dissociation of adsorbed Al(C2H5)2Cl into adsorbed Al(C2H5)Cl and C2H5 on the Al-terminated NiAl(100) surface by harmonic transition-state theory on r²SCAN+rVV10//rev-vdW-DF2 (remark: the same calculation in rev-vdW-DF2 missed its lab check on barriers) => log10 of the forward rate constant in s⁻¹ (200 °C) 10.7, log10 of the forward rate constant in s⁻¹ (300 °C) 11.1, log10 of the forward rate constant in s⁻¹ (400 °C) 11.3, log10 of the backward rate constant in s⁻¹ (300 °C, per site at unit coverages) 6.2, log10 of the reaction probability per collision from the gas (300 °C) 0.0
loss of one H atom from adsorbed HCHO to the Mo(110) surface, leaving HCO* and H*, at a chlorine precoverage of 8.9 atoms per nm², 1.12 nm² cell by harmonic transition-state theory on optB88-vdW//rev-vdW-DF2 (remark: the same calculation in rev-vdW-DF2 missed its lab check on clean surfaces' barriers; the layer rearranges into a higher form than its reference, and a lower one may exist) => log10 of the forward rate constant in s⁻¹ (200 °C) 6.8, log10 of the forward rate constant in s⁻¹ (300 °C) 7.9, log10 of the forward rate constant in s⁻¹ (400 °C) 8.7, log10 of the backward rate constant in s⁻¹ (300 °C, per site at unit coverages) 6.9
reaction Hf(CH3)2Cp2* → Hf(CH3)2(Cp)* + (Cp)* on Hf/N-terminated HfN(100) by harmonic transition-state theory on RPBE//rev-vdW-DF2 (remark: an adsorbed state has a lower form, perhaps behind a barrier; the saddle is mainly another motion than the bond's breaking; the reactant is unbound in this method, so this means little) => log10 of the forward rate constant in s⁻¹ (200 °C) -5.0, log10 of the forward rate constant in s⁻¹ (300 °C) -1.9, log10 of the forward rate constant in s⁻¹ (400 °C) 0.2
the reaction IrO2* → IrO* + O* on Ir(100) by harmonic transition-state theory on rev-vdW-DF2 (remark: this method missed its lab check on barriers) => log10 of the forward rate constant in s⁻¹ (200 °C) 9.0, log10 of the forward rate constant in s⁻¹ (300 °C) 9.7, log10 of the forward rate constant in s⁻¹ (400 °C) 10.2, log10 of the backward rate constant in s⁻¹ (300 °C, per site at unit coverages) 3.0
reaction Co(iPr-amd)2* + O* → Co(CH3CH(CH2)NC(CH3)NCH(CH3)CH3)(iPr-amd)* + OH* on Co(0001), iPr-amd: N,N'-diisopropylacetamidinate by harmonic transition-state theory on rev-vdW-DF2 (remark: this method missed its lab check on barriers) => log10 of the forward rate constant in s⁻¹ (200 °C, per site at unit coverages) 2.6, log10 of the forward rate constant in s⁻¹ (300 °C, per site at unit coverages) 4.4, log10 of the forward rate constant in s⁻¹ (400 °C, per site at unit coverages) 5.6, log10 of the backward rate constant in s⁻¹ (300 °C, per site at unit coverages) 3.3
Al(CH3CH(CH2)CH3)Cl* decomposition to Al(CH3CH(CH2)CH3)* + Cl* on the aluminum-terminated (10-11) surface of Ni2Al3 by harmonic transition-state theory on optB88-vdW//rev-vdW-DF2 (remark: the same calculation in rev-vdW-DF2 missed its lab check on barriers) => log10 of the forward rate constant in s⁻¹ (200 °C) 12.2, log10 of the forward rate constant in s⁻¹ (300 °C) 12.3, log10 of the forward rate constant in s⁻¹ (400 °C) 12.3, log10 of the backward rate constant in s⁻¹ (300 °C, per site at unit coverages) 8.3
reaction AlCl3* → AlCl2* + Cl* on Al-terminated RuAl(100) precovered with 1.9 chd per nm², 1.61 nm² cell, chd: 1,3-cyclohexadiene by harmonic transition-state theory on optB88-vdW//rev-vdW-DF2 (remark: the same calculation in rev-vdW-DF2 missed its lab check on clean surfaces' barriers; the saddle has no imaginary mode on a rigid slab; may be too fast, as any rise to the separated fragments isn't counted) => log10 of the forward rate constant in s⁻¹ (200 °C) 6.9, log10 of the forward rate constant in s⁻¹ (300 °C) 7.9, log10 of the forward rate constant in s⁻¹ (400 °C) 8.7, log10 of the reaction probability per collision from the gas (300 °C, if the layer doesn't block it) 0.0
reaction AlH3(N(CH3)3)* → AlH2(N(CH3)3)* + H* on Al/Sc-terminated Al3Sc(111) precovered with 3.0 (Cp) per nm², 2.03 nm² cell by harmonic transition-state theory on optB88-vdW//rev-vdW-DF2 (remark: the same calculation in rev-vdW-DF2 missed its lab check on clean surfaces' barriers; the surface itself rearranges; may include a further rebuilding of the surface; no saddle, as the path falls straight to the products; may be too fast, as any rise to the separated fragments isn't counted) => log10 of the forward rate constant in s⁻¹ (200 °C) 11.4, log10 of the forward rate constant in s⁻¹ (300 °C) 11.5, log10 of the forward rate constant in s⁻¹ (400 °C) 11.6, log10 of the reaction probability per collision from the gas (300 °C, if the layer doesn't block it) 0.0
the reaction Si3H8* + Cl* → SiH3SiH2SiH2* + HCl* on Si-terminated HfSi(210) (axes b < c < a) by harmonic transition-state theory on r²SCAN+rVV10//rev-vdW-DF2 (remark: the same calculation in rev-vdW-DF2 missed its lab check on barriers; an adsorbate has partly split; a reactant or product has no intact minimum) => log10 of the forward rate constant in s⁻¹ (200 °C, per site at unit coverages) -8.3, log10 of the forward rate constant in s⁻¹ (300 °C, per site at unit coverages) -4.4, log10 of the forward rate constant in s⁻¹ (400 °C, per site at unit coverages) -1.7
reaction Al(hfac)(CH3)2* → Al(hfac)(CH3)* + CH3* on Rh(100), hfac: hexafluoroacetylacetonate by harmonic transition-state theory on r²SCAN+rVV10//rev-vdW-DF2 (remark: the same calculation in rev-vdW-DF2 missed its lab check on barriers) => log10 of the forward rate constant in s⁻¹ (200 °C) 12.5, log10 of the forward rate constant in s⁻¹ (300 °C) 12.6, log10 of the forward rate constant in s⁻¹ (400 °C) 12.7, log10 of the backward rate constant in s⁻¹ (300 °C, per site at unit coverages) 5.9, log10 of the reaction probability per collision from the gas (300 °C) 0.0
reaction Cu(P(CH3)3)(Cp)* → Cu(cyclo[CCHCHCHCH])(P(CH3)3)* + H* on Al-terminated θ-CuAl2(001) precovered with 2.7 CH3CH(CH2)CH3 per nm², 1.83 nm² cell by harmonic transition-state theory on RPBE//rev-vdW-DF2 (remark: the surface itself rearranges; a bond is so stretched that an adsorbate may be little more than its pieces; the layer rearranges into a higher form than its reference, and a lower one may exist; the barrier may be far too high, as the path may not begin at the reactant's lowest pose; the search may have missed a lower arrangement of the layer; may be too fast, as any rise to the separated fragments isn't counted; the reactant is unbound in this method, so this means little) => log10 of the forward rate constant in s⁻¹ (200 °C) 11.4, log10 of the forward rate constant in s⁻¹ (300 °C) 12.0, log10 of the forward rate constant in s⁻¹ (400 °C) 12.5
reaction TiCpCl3* → TiCl3* + (Cp)* on Al-terminated γ-TiAl(110) precovered with 5.8 C2H5 per nm², 1.37 nm² cell by harmonic transition-state theory on optB88-vdW//rev-vdW-DF2 (remark: the same calculation in rev-vdW-DF2 missed its lab check on clean surfaces' barriers; the surface itself rearranges; the layer rearranges into a higher form than its reference, and a lower one may exist; may include a further rebuilding of the surface; only an estimate, as no saddle converged; may be too fast, as any rise to the separated fragments isn't counted) => log10 of the forward rate constant in s⁻¹ (200 °C) -28.0, log10 of the forward rate constant in s⁻¹ (300 °C) -20.9, log10 of the forward rate constant in s⁻¹ (400 °C) -15.9, log10 of the reaction probability per collision from the gas (300 °C, if the layer doesn't block it) -31.7
SiH3SiHSiH2(ads) → SiH3SiH(ads) + SiH2(ads) on mixed-terminated (Co/Si) CoSi2(110) by harmonic transition-state theory on r²SCAN+rVV10//rev-vdW-DF2 (remark: the same calculation in rev-vdW-DF2 missed its lab check on barriers; the saddle has no imaginary mode on a rigid slab; the barrier may be too low, as DFT didn't follow the whole path) => log10 of the forward rate constant in s⁻¹ (200 °C) 10.3, log10 of the forward rate constant in s⁻¹ (300 °C) 10.8, log10 of the forward rate constant in s⁻¹ (400 °C) 11.2, log10 of the backward rate constant in s⁻¹ (300 °C, per site at unit coverages) 3.4
dissociation of adsorbed Ti(C6H6)2 into adsorbed Ti(C6H6) and C6H6 on Si-terminated C49 TiSi2(021) (lattice parameters a < c < b) by harmonic transition-state theory on rev-vdW-DF2 (remark: this method missed its lab check on barriers; the path may rise further; only an estimate, as no saddle converged) => log10 of the forward rate constant in s⁻¹ (200 °C) 10.3, log10 of the forward rate constant in s⁻¹ (300 °C) 10.7, log10 of the forward rate constant in s⁻¹ (400 °C) 10.9, log10 of the backward rate constant in s⁻¹ (300 °C, per site at unit coverages) -8.2, log10 of the reaction probability per collision from the gas (300 °C) -0.1
reaction ZrCp2Cl2* → ZrCpCl2* + (Cp)* on Al-terminated D023-ZrAl3(110) by harmonic transition-state theory on rev-vdW-DF2 (remark: this method missed its lab check on barriers; DFT didn't follow the whole path) => log10 of the forward rate constant in s⁻¹ (200 °C) 1.5, log10 of the forward rate constant in s⁻¹ (300 °C) 3.6, log10 of the forward rate constant in s⁻¹ (400 °C) 5.1, log10 of the backward rate constant in s⁻¹ (300 °C, per site at unit coverages) -2.1, log10 of the reaction probability per collision from the gas (300 °C) -5.5
elementary step SiI2N(C(CH3)(NCH(CH3)2))(CH(CH3)2)(ads) → iPr-amd(ads) + SiI2(ads) on NiSi(010) with Ni/Si termination, indexed with axes b < a < c, iPr-amd: N,N'-diisopropylacetamidinate by harmonic transition-state theory on r²SCAN+rVV10//rev-vdW-DF2 (remark: the same calculation in rev-vdW-DF2 missed its lab check on barriers) => log10 of the forward rate constant in s⁻¹ (200 °C) 5.0, log10 of the forward rate constant in s⁻¹ (300 °C) 6.4, log10 of the forward rate constant in s⁻¹ (400 °C) 7.4, log10 of the backward rate constant in s⁻¹ (300 °C, per site at unit coverages) -6.2
AlCl3* → AlCl2* + Cl* on Al/Ir-terminated IrAl(110) with 7.8 Cl/nm² preadsorbed, 1.02 nm² cell by harmonic transition-state theory on RPBE//rev-vdW-DF2 (remark: an adsorbed state may be short-lived; it may split as it lands; the layer rearranges into a higher form than its reference, and a lower one may exist; only an estimate, as no saddle converged; may be too fast, as any rise to the separated fragments isn't counted; the reactant is unbound in this method, so this means little) => log10 of the forward rate constant in s⁻¹ (200 °C) 8.5, log10 of the forward rate constant in s⁻¹ (300 °C) 9.2, log10 of the forward rate constant in s⁻¹ (400 °C) 9.7
dissociation of adsorbed Si3H8 into SiH3SiHSiH3* and H* on Si-terminated MoSi2(112) (tetragonal phase) bearing 4.0 N(CH3)2 per nm², 1.24 nm² cell by harmonic transition-state theory on r²SCAN+rVV10//rev-vdW-DF2 (remark: the same calculation in rev-vdW-DF2 missed its lab check on clean surfaces' barriers) => log10 of the forward rate constant in s⁻¹ (200 °C) -0.1, log10 of the forward rate constant in s⁻¹ (300 °C) 1.9, log10 of the forward rate constant in s⁻¹ (400 °C) 3.3, log10 of the backward rate constant in s⁻¹ (300 °C, per site at unit coverages) 2.8, log10 of the reaction probability per collision from the gas (300 °C, if the layer doesn't block it) -11.1
reaction Zr(CH3O)(MeCp)* → Zr(CH3O)* + (MeCp)* on Si-terminated ZrSi2(021) (axes c < a < b) by harmonic transition-state theory on rev-vdW-DF2 (remark: this method missed its lab check on barriers; close to its periodic image, so may depend on the cell's size; the barrier may be too low, as DFT didn't follow the whole path; a much lower path may exist) => log10 of the forward rate constant in s⁻¹ (200 °C) -5.7, log10 of the forward rate constant in s⁻¹ (300 °C) -2.3, log10 of the forward rate constant in s⁻¹ (400 °C) 0.2, log10 of the backward rate constant in s⁻¹ (300 °C, per site at unit coverages) 5.4
reaction CuI* + Al* → AlI* + Cu* on Cu(111) by harmonic transition-state theory on r²SCAN+rVV10//rev-vdW-DF2 (remark: the same calculation in rev-vdW-DF2 missed its lab check on barriers; the saddle is only one stage's, and another may be higher; a lower minimum lies just before the saddle; DFT didn't follow the whole path) => log10 of the forward rate constant in s⁻¹ (200 °C, per site at unit coverages) 12.7, log10 of the forward rate constant in s⁻¹ (300 °C, per site at unit coverages) 12.6, log10 of the forward rate constant in s⁻¹ (400 °C, per site at unit coverages) 12.5
Si2Cl6* scission to SiCl2SiCl3* + Cl* over Ni-terminated δ-phase Ni2Si (100) (lattice axes b < a < c) carrying 1.9 preadsorbed PF3 per nm², 1.05 nm² cell by harmonic transition-state theory on optB88-vdW//rev-vdW-DF2 (remark: the same calculation in rev-vdW-DF2 missed its lab check on clean surfaces' barriers; may be too fast, as any rise to the separated fragments isn't counted) => log10 of the forward rate constant in s⁻¹ (200 °C) 7.9, log10 of the forward rate constant in s⁻¹ (300 °C) 8.7, log10 of the forward rate constant in s⁻¹ (400 °C) 9.2
decomposition of surface-bound PtI2 to surface-bound PtI and iodine adatom on Pt(111) by harmonic transition-state theory on optB88-vdW//rev-vdW-DF2 (remark: the same calculation in rev-vdW-DF2 missed its lab check on barriers) => log10 of the forward rate constant in s⁻¹ (200 °C) 9.2, log10 of the forward rate constant in s⁻¹ (300 °C) 9.7, log10 of the forward rate constant in s⁻¹ (400 °C) 10.1, log10 of the backward rate constant in s⁻¹ (300 °C, per site at unit coverages) 10.4
the reaction AlH3(N(CH3)3)* → AlH2(N(CH3)3)* + H* on Al-terminated Al3Ta(110) precovered with 7.2 Br per nm², 1.4 nm² cell by harmonic transition-state theory on rev-vdW-DF2 (remark: this method missed its lab check on clean surfaces' barriers; the surface itself rearranges; the layer has a lower arrangement that the search missed; may include a further rebuilding of the surface; may be too fast, as any rise to the separated fragments isn't counted) => log10 of the forward rate constant in s⁻¹ (200 °C) 3.5, log10 of the forward rate constant in s⁻¹ (300 °C) 4.8, log10 of the forward rate constant in s⁻¹ (400 °C) 5.8
surface reaction SiHCl3* → SiCl3* + H* on silicon-terminated Mo3Si(110) precovered with 3.0 CO/nm², 1.35 nm² cell by harmonic transition-state theory on RPBE//rev-vdW-DF2 (remark: may be too fast, as any rise to the separated fragments isn't counted; the reactant is unbound in this method, so this means little) => log10 of the forward rate constant in s⁻¹ (200 °C) 9.3, log10 of the forward rate constant in s⁻¹ (300 °C) 9.8, log10 of the forward rate constant in s⁻¹ (400 °C) 10.1
the reaction Ni(tmeda)* → Ni* + tmeda* on Si-terminated NiSi2(111) precovered with 15.6 Ni per nm², 1.15 nm² cell, tmeda: tetramethylethylenediamine by harmonic transition-state theory on rev-vdW-DF2 (remark: this method missed its lab check on clean surfaces' barriers; the barrier may be too high, as the path starts above the reactants' lowest state; the saddle has no imaginary mode on a rigid slab; the program warned about an electronic state) => log10 of the forward rate constant in s⁻¹ (200 °C) 5.2, log10 of the forward rate constant in s⁻¹ (300 °C) 6.3, log10 of the forward rate constant in s⁻¹ (400 °C) 7.1, log10 of the backward rate constant in s⁻¹ (300 °C, per site at unit coverages) 6.6
reaction Al(CH3CH(CH2)CH3)3I* + Cu* → Al(CH3CH(CH2)CH3)2I* + Cu(CH3CH(CH2)CH3)* on Al/Cu-terminated η2-CuAl(001) (axes b < c < a) by harmonic transition-state theory on optB88-vdW//rev-vdW-DF2 (remark: the same calculation in rev-vdW-DF2 missed its lab check on barriers; DFT didn't follow the whole path) => log10 of the forward rate constant in s⁻¹ (200 °C, per site at unit coverages) 8.1, log10 of the forward rate constant in s⁻¹ (300 °C, per site at unit coverages) 8.9, log10 of the forward rate constant in s⁻¹ (400 °C, per site at unit coverages) 9.4, log10 of the backward rate constant in s⁻¹ (300 °C, per site at unit coverages) 2.2
the reaction Ru(dmpd)2* → Ru(CH3C(CH)CHC(CH2)CH3)(dmpd)* + H* on Ru(10-15) precovered with 5.9 CO per nm², 1.69 nm² cell, dmpd: 2,4-dimethylpentadienyl by harmonic transition-state theory on RPBE//rev-vdW-DF2 (remark: may be too fast, as any rise to the separated fragments isn't counted; the reactant is unbound in this method, so this means little) => log10 of the forward rate constant in s⁻¹ (200 °C) 12.8, log10 of the forward rate constant in s⁻¹ (300 °C) 12.8, log10 of the forward rate constant in s⁻¹ (400 °C) 12.8
Ni(acac)2* + O* → Ni(acac)* + CH3C(O)2CHC(CH3)O* on Ni(111), acac: acetylacetonate by harmonic transition-state theory on rev-vdW-DF2 (remark: this method missed its lab check on barriers) => log10 of the forward rate constant in s⁻¹ (200 °C, per site at unit coverages) -5.3, log10 of the forward rate constant in s⁻¹ (300 °C, per site at unit coverages) -1.9, log10 of the forward rate constant in s⁻¹ (400 °C, per site at unit coverages) 0.5, log10 of the backward rate constant in s⁻¹ (300 °C, per site at unit coverages) 8.7
Si2Cl6* dissociation to SiCl2SiCl3* + Cl* on the Co/Si termination of CoSi(100), Cp-precovered at 1.9 nm⁻², 1.56 nm² cell by harmonic transition-state theory on RPBE//rev-vdW-DF2 (remark: may be too fast, as any rise to the separated fragments isn't counted; the reactant is unbound in this method, so this means little) => log10 of the forward rate constant in s⁻¹ (200 °C) 12.3, log10 of the forward rate constant in s⁻¹ (300 °C) 12.4, log10 of the forward rate constant in s⁻¹ (400 °C) 12.4
ScBr3* dissociation into ScBr2* + Br* on ScSi(010) (Sc/Si termination, c < a < b setting) by harmonic transition-state theory on r²SCAN+rVV10//rev-vdW-DF2 (remark: the same calculation in rev-vdW-DF2 missed its lab check on barriers) => log10 of the forward rate constant in s⁻¹ (200 °C) 6.0, log10 of the forward rate constant in s⁻¹ (300 °C) 7.2, log10 of the forward rate constant in s⁻¹ (400 °C) 8.0, log10 of the backward rate constant in s⁻¹ (300 °C, per site at unit coverages) 10.3, log10 of the reaction probability per collision from the gas (300 °C) 0.0
Nb(CH3)3Cl2* → Nb(CH3)2Cl2* + CH3* on Si-terminated NbSi2(10-12) with 13.7 preadsorbed Si atoms/nm², 1.53 nm² cell by harmonic transition-state theory on rev-vdW-DF2 (remark: this method missed its lab check on clean surfaces' barriers; an adsorbed state may be short-lived; a ligand has nearly left the adsorbed molecule; the layer has a lower arrangement that the search missed; the barrier may be too high, as the path starts above the reactants' lowest state; may be too fast, as any rise to the separated fragments isn't counted) => log10 of the forward rate constant in s⁻¹ (200 °C) 4.2, log10 of the forward rate constant in s⁻¹ (300 °C) 5.5, log10 of the forward rate constant in s⁻¹ (400 °C) 6.4
reaction MoF2* + H* → MoF* + HF* on Si-terminated Mo5Si3(110) by harmonic transition-state theory on rev-vdW-DF2 (remark: this method missed its lab check on barriers; the saddle is only one stage's, and another may be higher; DFT didn't follow the whole path) => log10 of the forward rate constant in s⁻¹ (200 °C, per site at unit coverages) 1.3, log10 of the forward rate constant in s⁻¹ (300 °C, per site at unit coverages) 3.4, log10 of the forward rate constant in s⁻¹ (400 °C, per site at unit coverages) 4.9, log10 of the backward rate constant in s⁻¹ (300 °C, per site at unit coverages) 10.9